DFT results

* clean GaAs(001)(2×4)-β2, reaction AsH3(g) → AsH2* + H* (dissociative adsorption) at the two atoms of one dimer (bare As and bare As), for a top dimer in a 2.55 nm² periodic cell: transition-state theory on rev-vdW-DF2//r2SCAN+rVV10 (remark: r2SCAN+rVV10 missed its lab check on barriers; a higher saddle may lie on the way; the adsorbed state is at another site) log10 k (s⁻¹) for barrier crossing from the adsorbed state, 400 °C -1.1, log10 k (s⁻¹) for barrier crossing from the adsorbed state, 550 °C 1.5, log10 k (s⁻¹) for barrier crossing from the adsorbed state, 700 °C 3.4
* [Hf(HO2)(O2)(OH)3(H2O)]²⁻ anion in water, distorted pentagonal bipyramidal, singlet, ligand bound by 3 O, protonated at O; ligand, in any protonation state: peroxide: ωB97M-V/SMD//B3LYP-D4 with no outer waters lowest Wiberg bond order from Hf to the ligand's O 0.46, highest Wiberg bond order from Hf to the ligand's O 0.63, smallest Wiberg bond order among the Hf–OH bonds 0.56, max. WBI(Hf–OH) 0.67, Hf–OH2 Wiberg bond index 0.25